Calculated properties

Calculations on Sc on the Mo site in 2H-MoS2 ((0001)-oriented, in-plane biaxial strain of +0.75%, 1 of 8 sites doped) with r2SCAN+rVV10 (remark: doubtful) yield an energy of substitution of 0.64 eV.
Calculations on Fe on the Al site in ordered In0.5Al0.25Ga0.25As0.75Sb0.25 (Pm, No. 6) (1-in-4 replacement) with GGA-PBEsol yield an energy of substitution of 2.03 eV.
With GGA-PBE, we obtain for C substituting for N in Ge3N4 (I-43d) (1 in 16) an energy of substitution of 2.04 eV.
With SevenNet-l3i5 (machine-learned potential), we obtain for Sb substituting for S (next to 3 W) in WMoS4 (P-6m2) (1 in 16) (remark: doubtful: it includes the strain energy of another functional's geometry) an energy of substitution of 2.03 eV.
With GGA-PBE, we obtain for Pb on the In site (site 2 of 3) in ordered In0.6Al0.4P0.8As0.2 (Cm, No. 8) (1-in-9 replacement) (remark: doubtful: it includes the strain energy of another functional's geometry) an energy of substitution of 1.47 eV.
With PET-OMat-S (machine-learned potential), we obtain for Sn on the Pb site in Cs2PbO3 (Cmc21, No. 36) (1-in-6 replacement) an energy of substitution of -2.15 eV.
With PBE+D3(BJ), we obtain for Br on the S site (next to 3 Ta) in TaWS4 (P-6m2, No. 187) (1-in-16 replacement) an energy of substitution of -0.10 eV.
With GGA-PBEsol, we obtain for Sn on the Si site in CoNi3Si8 (Pm-3m, No. 221) (1-in-16 replacement) (remark: doubtful: it includes the strain energy of another functional's geometry) an energy of substitution of 1.47 eV.
Calculations on Zn on the Ga site (site 2 of 2) in ScGa2AlO6 (R3, No. 146) (1-in-8 replacement) with GGA-PBEsol (remark: doubtful: it includes the strain energy of another functional's geometry) yield an energy of substitution of 3.13 eV.
Calculations on Si substituting for As (site 1 of 2) in Na2LiGaAs2 (Cmce) (1 in 8) with GGA-PBE yield an energy of substitution of 1.95 eV.
Calculations on Sn on the As site in KNa2AsO4 (I-42m, No. 121) (1-in-4 replacement) with GGA-PBE (remark: doubtful: it includes the strain energy of another functional's geometry) yield an energy of substitution of 3.06 eV.
With GGA-PBEsol, we obtain for Cd substituting for Al in alpha-AlF3 (R-3c) (1 in 8) an energy of substitution of 9.41 eV.